DFT results

* cementite (Fe3C) (Pnma), -1% uniaxial strain along [001]: DFT (LDA) magnetic moment per atom 1.46 μB per atom [experimental value: unstrained Fe3C (cementite, Pnma): saturation moment per atom 1.2 μB (291 K, average per Fe atom at 18 C)]